Simulation summary

Sn substituting for Ti (site 1 of 3) in Ti10Ga6N (space group P-31m) (1 in 20) was studied in DFT-PBEsol, where its electronic density of states near the Fermi level (within about 0.4 eV) equals 0.900 states/eV per atom.
The Ti_{Sc} defect (8-fold site) in rhombohedral Sc4PtZn2Ga (space group R-3m) (1 in 16) was studied in DFT-HSE06, where its substitution energy E_sub equals 0.8 eV.
Cr substituting for Mo (site 1 of 3) in Mo3SnS7Te (space group P3m1) (1 in 9) was studied in r²SCAN+rVV10, where its substitution energy E_sub equals 1.2 eV.
Within DFT-r2SCAN, tetragonal Ca3PbCu4As4F4 (space group I4mm) (remark: doubtful: the cell and its end members may not have kept one structure) is found to have an excess enthalpy over a mechanical mixture of P4/nmm CaCuAsF and P4/nmm PbCuAsF of -5.916 meV per atom.
a rhombohedral BaRhCu2(11-20) slab (space group R-3m) (6.4 Å film) was studied in DFT-r2SCAN, where its surface energy per unit area equals 1.1 J m-2.
Within r²SCAN+D4, a sheet of tetragonal Sr2ZnO2I2 (space group I4/mmm) (3 layers) is found to have an E_vac − E_VBM of 5.5 eV.
Within MS0, a tetragonal barium copper sulfide fluoride(100) slab (space group P4/nmm) (16.1 Å film) is found to have an E_vac − E_VBM of 3.3 eV.
A (10-11) film of Pt2B (about 10 Å thick, with Ni for the outermost Pt) was studied in DFT-HSE06, where its calculated E_g equals 0.0 eV.
a wurtzite manganese monotelluride(11-20) slab (space group P63mc) (4.4 Å film) was studied in DFT-PBEsol (remark: not the ground state), where its magnetization M equals 2.5 μB per atom.
Within DFT-r2SCAN, the Pt_{i}[0] defect in tetragonal La2VPt3Si4 (space group P-4m2) (30-atom cell, from the pure elements) (remark: doubtful) is found to have a formation energy E_f of 1.9 eV.
Au substituting for Pd (next to 7 Mg, 6 Pd and 1 Sn) in Mg5Pd6Sn (space group P2/m) (1 in 12) was studied in r²SCAN+D3(BJ)+SOC (remark: doubtful: it includes the strain energy of another functional's geometry), where its substitution energy E_sub equals 0.3 eV.
A neutral Si-on-Nb antisite in NbSi4C5 (space group R3m) (40-atom cell) was studied in DFT-PBEsol, where its electronic density of states near the Fermi level (within about 0.4 eV) equals 0.168 states/eV per atom.
The (110) surface of Sc4NbCo5 (space group P4/mmm) (8.7 Å film) was studied in r²SCAN+rVV10 (remark: doubtful: it includes the strain energy of another functional's geometry), where its surface energy per unit area equals 2.2 J m-2.
Within PET-OMat-S (machine-learned potential), monoclinic ZnIn5Ga4 (space group C2/m) (remark: doubtful: it relaxed to a cell whose proportions differ from the given one's by over 8%) is found to have a V/N of 23 Å^3/atom.
orthorhombic WCrB (space group Pnma) was studied in MACE-MPA-0 (machine-learned potential), where its V/N equals 11 Å^3/atom.
Within DFT-PBEsol, the Cl_{O} defect in cubic Ba2YAuO6 (space group Fm-3m) (1 in 24) is found to have a calculated widest band gap in the vicinity of the Fermi level of 1.028 eV and a calculated energy gap between occupied and unoccupied states of 0.000 eV.
Within SCAN+rVV10, the N_{O} defect (next to 1 Mg and 2 Ni) in monoclinic Mg2Ni3O8 (space group C2/m) (1 in 16) (remark: doubtful: it includes the strain energy of another functional's geometry) is found to have a substitution energy E_sub of 3.5 eV.
Within rVV10, a sheet of rhombohedral ErHCl (space group R-3m) (1 layer) is found to have an energy of cleavage of 0.3 J m-2.
Within DFT-PBEsol, Ti substituting for La (8-fold site) in La2SiO5 (space group P21/c) (1 in 8) is found to have a total spin magnetic moment of the cell of 1 μB.
Within r²SCAN+rVV10, the Ge_{Al} defect in L21 NbCo2Al (1 in 8) is found to have an electronic density of states near the Fermi level (within about 0.4 eV) of 0.198 states/eV per atom, an electron spin polarization in an energy window around E_F of 94.26 %, a total spin magnetic moment of the cell of 17 μB and a largest on-site spin moment of 1.236 μB.
Within N12, monoclinic La2Rh2In3 (space group C2/m) is found to have a calculated E_g of 0.0 eV.
a tetragonal TaVW4(110) slab (space group P4/mmm) (8.9 Å film) was studied in BEEF-vdW, where its work function equals 4.9 eV.
ZrNiGa (space group P-62m) was studied in DFT-r2SCAN, where its enthalpy of formation equals -0.7 eV per atom.
Within PET-MAD-S 1.6 (machine-learned potential), monoclinic copper germanium telluride (space group Cm) is found to have a V/N of 27 Å^3/atom.